1. ordered Sn0.5Ge0.5 (No. 156): RPBE DOS within ~0.4 eV of EF 0.120 states/eV per atom